First-principles data

zincblende indium(III) phosphide in F-43m, In-site Li, net spin 1 μB at charge -1 and 0 μB at charge -2; DD-r²SCAN + one-dimensional multiphonon theory with HSE06 coupling (remark: from an extrapolated curve; near or past the s-wave limit, so it only shows fast capture; such values missed their lab check badly, and real capture can be far faster); hole capture cross-section σp at room temperature via direct multiphonon emission, defect charge q = -2 before capture: 1.2e-13 cm²
stack of monoclinic HfO2(010) between Pt(111) electrodes, interface 2; DFT-PBEsol (remark: one small model of the interface; the same calculation in HSE06 failed its lab check on electron barriers); hole barrier height from the Fermi level to the oxide VBM: 2.19 eV
ferroelectric orthorhombic hafnia, interstitial Mo; hybrid DFT (HSE06) (remark: a lower state may be missing; less sure for a partly filled d or f shell; an unsure finite-size correction; the host's gap may be too narrow; this method missed its lab check); (5+/6+) CTL above the VBM: 0.91 eV; (5+/6+) CTL below the CBM: 5.16 eV
substitutional B (Si site) at the (101) twin boundary of NiSi in the MnP structure, 1.98 solute atoms per nm²; PBEsol + Landauer transport (remark: the same calculation in r2SCAN missed its lab check on pure metals' clean boundaries; a lower structure may exist; may not be converged); change in specific resistance relative to the clean grain boundary: 0.28 fΩ m²; ASR (area-specific resistance): 1.88 fΩ m²; mean electron reflection probability: 54.4 %; Landauer conductance per unit area: 0.2885 ×10¹⁵ S/m²
the gas-phase reaction BeCl2 → BeCl + Cl; ωB97M(2)//PBE0-D3(BJ) (remark: not checked against measurements); bond dissociation energy at 298 K (as an enthalpy): 531.3 kJ/mol
bond scission of adsorbed CH2CH2I that gives CH2ICH* and H* on tungsten (110); harmonic transition-state theory on optB88-vdW//rev-vdW-DF2 (remark: the same calculation in rev-vdW-DF2 missed its lab check on barriers; the path may rise further; only an estimate, as no saddle converged); lg(k_fwd/s⁻¹) at 200 °C: 12.6; lg(k_fwd/s⁻¹) at 300 °C: 12.8; lg(k_fwd/s⁻¹) at 400 °C: 12.9; log10 of the reverse rate coefficient in s⁻¹ per surface site at 300 °C, for unit coverages of the reacting species: 9.6
C1 (CaF2-type) NiSi2 with Al substituted on Ni sites at the Σ11 (113)[1-10] symmetric tilt grain boundary, substituting on the most open Ni site, one solute atom per 0.72 nm²; DFT (r2SCAN) (remark: not checked against measurements); segregation energy from substitutional solution in the NiSi2 bulk (negative when the solute is bound): -0.52 eV
PtAl in P213, randomly placed Al atoms on Pt sites, 6.2 per 100 lattice sites, or 12% of the Pt sites; DFT-PBEsol; root-mean-square displacement of atoms from their ideal lattice positions: 0.16 Å; largest principal strain against the perfect crystal at equal volume (in any cell, uncertain by up to 2 points): 0.5 %
2H-molybdenum disulphide in P63/mmc, S-site I; G0W0 from r²SCAN + r²SCAN+rVV10 relaxation energies (remark: not converged with the cell's size; not checked against measurements); (0/+) CTL above the VBM: 1.00 eV
Si2N2O in Cmc21, C on N's site next to interstitial H, charge 0, atom: N with 3 Si at 1.73 to 1.74 Å, 2.7 Å from the defect; r²SCAN ΔSCF (remark: such values missed their lab check); N 1s binding energy shift with respect to the pristine bulk: 0.14 eV; initial-state contribution to the N 1s core-level shift relative to the perfect crystal: 0.20 eV; screening contribution to the N 1s binding-energy shift with respect to the pristine crystal: -0.06 eV
gas-phase dissociative ionization e⁻ + TaCl3(OEt) → TaCl3⁺ + OEt + 2 e⁻; ωB97M-V//ωB97X-D3(BJ) (remark: not checked against measurements; a structure keeps a stray imaginary mode); thermochemical threshold at 0 K: 12.11 eV
isolated neutral Rb–I atom pair, lowest electronic state found, relative to the separate atoms; scalar-relativistic PBE0 (remark: not checked against measurements); interatomic potential at 2.2 Å: 2.018 eV; interatomic potential at 2.4 Å: -0.831 eV; interatomic potential at 2.6 Å: -2.356 eV
zinc-blende SiGe in F-43m, Mn on Si's site, an ordered alloy, net spin 2 μB at charge +1 and 3 μB at charge 0; DD-r²SCAN (remark: may be a broken-symmetry spin state; such values missed their lab check); classical (Franck-Condon) emission energy for radiative electron capture at charge +1: 0.95 eV; vertical optical ionization energy, electron to the conduction band, initial charge state 0: 1.06 eV; vertical photoionization energy for hole emission from charge state +1: 0.15 eV
the reaction Mo((CH3)3CN)2(N(CH3)2)2* → Mo((CH3)3CN)(N(CH3)2)2* + (CH3)3CN* on Mo(321); harmonic transition-state theory on r²SCAN+rVV10//rev-vdW-DF2 (remark: the same calculation in rev-vdW-DF2 missed its lab check on barriers; no saddle was found on the path); lg(k_fwd/s⁻¹) at 200 °C: 11.0; lg(k_fwd/s⁻¹) at 300 °C: 11.3; lg(k_fwd/s⁻¹) at 400 °C: 11.5; log10 of the reverse rate coefficient in s⁻¹ per surface site at 300 °C, for unit coverages of the reacting species: -9.5; log10 of the reaction probability per gas-surface collision at 300 °C: 0.0
a-In-Zn-O (cation ratio In:Zn = 5:1), O atom (bonded to 3 In; 3.06 Å from the defect) at an O vacancy (charge +2; the missing O was bonded to 1 In and 2 Zn; nearest metals In at 2.4 Å, Zn at 2.4 Å, Zn at 2.7 Å, In at 3.6 Å and In at 3.7 Å); DFT (r2SCAN) (remark: not checked against measurements; a learned potential made the glass; without the cell's charged background, about 0.2 eV higher per unit of positive charge; with the core hole its sign may differ); O 1s XPS binding energy shift (initial-state approximation) referenced to the mean of all O sites in the defect-free film: 0.44 eV; initial-state contribution to the O 1s binding energy shift, referenced to the same atom with no defect present: 0.55 eV
the aqueous cleavage of the Si-O bond of Si(CH3)(OCH3)(CH2OC(O)(C(CH3)(=CH2)))-OCH3 by OH⁻, 3 further explicit waters, etchant at 1 mol/L, associative path; ωB97M-V/SMD//B3LYP-D4 (remark: this method missed its lab check); activation free energy at 25 °C (largest rise from the reactants or any earlier minimum): 54.9 kJ/mol; log10 of the pseudo-first-order Eyring rate constant per bond in s⁻¹ at 25 °C and 1 mol/L etchant: 3.2; log_10 of the per-bond second-order Eyring rate constant (M⁻¹ s⁻¹) at 25 °C in the dilute limit: 3.2
amorphous phase of InGaZnO4 (3 K/ps quench), O atom (bonded to 1 In, 2 Ga and 1 Zn; 3.81 Å from the defect) at an O vacancy holding one H (charge +1; as H on metal; the missing O was bonded to 2 Ga and 2 Zn; nearest metals Zn at 1.6 Å, Zn at 2.2 Å, Ga at 2.3 Å, Ga at 2.6 Å and Ga at 3.5 Å); HSE06 on r²SCAN geometries (remark: such values missed their lab check; a learned potential made the glass); ¹⁷O quadrupole coupling constant (C_Q): -3.30 MHz
O-site vacancy in 1:3 In:Zn amorphous oxide (cation atomic ratio), 153-atom sample no. 1; HISS + transition-state theory with r²SCAN prefactors (remark: a learned potential made the glass; not checked against measurements); common logarithm of the defect's diffusion coefficient in cm² s⁻¹, charge state +2, 100 °C: -14.9; common logarithm of the defect's diffusion coefficient in cm² s⁻¹, charge state +2, 200 °C: -11.9; common logarithm of the defect's diffusion coefficient in cm² s⁻¹, charge state +2, 300 °C: -10.0; common logarithm of the defect's diffusion coefficient in cm² s⁻¹, charge state +2, 400 °C: -8.7
magnesia in Fm-3m, Mg PKA, bonded to 6 O, 184-atom cell at 0 K, kicked about 3° off [110], 43° from pointing at a bonded neighbour, on a line that passes 0.1 Å from the Mg atom 3.0 Å ahead, one trajectory after a recoil of 35.7 eV; r²SCAN molecular dynamics; time of maximum potential energy: 62.3 fs; displacement of the primary knock-on atom from its lattice site at maximum potential energy: 1.89 Å; shortest Mg-Mg interatomic distance in the supercell during the trajectory: 1.30 Å; minimum Mg–O distance reached in the cell: 1.52 Å; shortest O-O interatomic distance in the supercell during the trajectory: 2.45 Å
amorphous phase of In-Ga-Zn-O with 2:2:1 cation stoichiometry, In atom (bonded to 6 O; 2.59 Å from the defect) at interstitial H (charge -1; as a hydroxyl; nearest metals In at 2.6 Å, In at 2.6 Å, In at 2.7 Å, Ga at 2.8 Å and In at 2.8 Å); LAK on r²SCAN geometries (remark: such values missed their lab check, which had only other elements; a learned potential made the glass; it may ionize in a larger cell; metals trap two of the electrons, and in HSE06 such forms are almost never as stable as charge +1); QCC C_Q for In-115: -102 MHz
amorphous phase of In-Ga-Zn-O with 2:1:3 cation stoichiometry, In atom (bonded to 6 O; 3.93 Å from the defect) at an O vacancy holding one H (charge -1; as H on metal; the missing O was bonded to 1 In, 1 Ga and 2 Zn; nearest metals In at 1.9 Å, Ga at 1.9 Å, Zn at 2.4 Å, Zn at 2.4 Å and Zn at 3.4 Å); DFT (r2SCAN) (remark: not checked against measurements; a learned potential made the glass; it may ionize in a larger cell; metals trap two of the electrons, and in HSE06 such forms are almost never as stable as charge +1; without the cell's charged background, about 0.2 eV higher per unit of positive charge; with the core hole its sign may differ); In 1s XPS binding energy shift (initial-state approximation) referenced to the mean of all In sites in the defect-free film: 0.64 eV; initial-state contribution to the In 1s binding energy shift, referenced to the same atom with no defect present: 0.21 eV
Ce-substituted ZrO2 with the tetragonal P42/nmc structure and an Ce cation fraction of 25%, stress-free, one quasi-random Zr24Ce8O64 cell; r²SCAN+rVV10; V/N_cation: 35.22 Å^3
wurtzite indium(III) nitride, N-site H, charge +2; hybrid DFT (HSE06); shortest H–In distance around H (×3): 2.28 Å; interatomic distance r(H–In) to the 4th closest In atom: 2.69 Å
3C-silicon carbide in F-43m, C-site Cd, charge +1, 3 unpaired electrons, no free-carrier scattering, 1e20 defects/cm³, 300 K, relaxation-time approximation; r²SCAN + T-matrix and Boltzmann transport (remark: this method missed its lab check on dopants that give free carriers; the defect's scattering is probably a little low; leaves out scattering by the defect's spin or reorientation; may not be converged in the phonon mesh); phonon frequency at 50% thermal conductivity accumulation: 4.5 THz; mean free path below which phonons carry 50% of the heat: 230 nm